Simulation summary

ordered Ba0.5Ca0.5S in P4/mmm
functional: DFT-PBEsol
bulk modulus: 52 GPa